DFT results

crystal  space group  system  functional  remark  result  measured
tetragonal Ba₂IrCuO₆  I4/m, #87  -  DFT (r2SCAN)  not the ground state  lattice constant a 5.553 Å; lattice constant c 8.618 Å  -
NbCoSi  P4/nmm  -  DFT (r2SCAN)  -  lattice constant a 3.595 Å; lattice constant c 6.199 Å; density 7.458 g/cm³; mean distance to the nearest neighbour 2.402 Å; shortest distance between two atoms 2.283 Å  -
NiAs-type CoSb  P63/mmc  Bi substituting for Sb, 1 in 16  DFT (r2SCAN)  -  lattice constant a 3.856 Å; lattice constant c 5.169 Å; mean distance from the doped site to its 6 nearest neighbours 2.630 Å; change in volume per atom 0.710 %  -
tetragonal UGeO₄  I4₁/a, #88  -  DFT (PBEsol)  -  lattice constant a 5.088 Å; lattice constant c 10.98 Å; density 8.754 g/cm³; mean distance to the nearest neighbour 1.873 Å; shortest distance between two atoms 1.786 Å  a = 5.08, c = 11.23 Å (scheelite)
rhombohedral Cu₄GaP₁₀  R3m, #160  -  DFT (r2SCAN)  -  lattice constant a 7.059 Å; lattice constant c 17.57 Å  -
Al3B2As5  I-4m2  Ga substituting for B, 1 in 10  DFT (r2SCAN)  -  lattice constant a 3.757 Å; lattice constant c 27.38 Å; mean distance from the doped site to its 4 nearest neighbours 2.454 Å; change in volume per atom 1.861 %  -
BaTiBi3  P63/mmc  Ca substituting for Ba, 1 in 6  DFT (r2SCAN)  -  lattice constant a 7.584 Å; lattice constant c 6.352 Å; mean distance from the doped site to its 12 nearest neighbours 3.720 Å; change in volume per atom -1.252 %  -
trigonal Ba₂Sr₇  P3̄m1, #164  -  DFT (r2SCAN)  -  lattice constant a 6.887 Å; lattice constant c 12.61 Å; density 2.847 g/cm³; mean distance to the nearest neighbour 4.183 Å; shortest distance between two atoms 4.164 Å  -
monoclinic silver bichromate  C2/m, #12  Ca(Ag), sublattice concentration 1/6  DFT (r2SCAN)  -  lattice constant a 7.308 Å; lattice constant b 9.101 Å; lattice constant c 4.901 Å; mean distance from the doped site to its 6 nearest neighbours 2.338 Å; change in volume per atom 0.382 %  -
ScPdAg  I4mm  -  DFT (r2SCAN)  -  lattice constant a 3.450 Å; lattice constant c 8.905 Å; density 8.124 g/cm³; mean distance to the nearest neighbour 2.813 Å; shortest distance between two atoms 2.781 Å  -
tetragonal LaCoC₂  P4₁, #76  Al(Co), 25% Al substitution  DFT (r2SCAN)  -  lattice constant a 3.888 Å; lattice constant c 14.68 Å; mean distance from the doped site to its 4 nearest neighbours 2.110 Å; change in volume per atom 2.734 %  -
rhombohedral SrLa₂ZrO₆  R3, #146  Ta(Zr), sublattice concentration 1/4  hybrid DFT (HSE06)  -  lattice constant a 6.011 Å; lattice constant c 15.19 Å; mean distance from the doped site to its 6 nearest neighbours 2.066 Å; change in volume per atom -0.821 %  -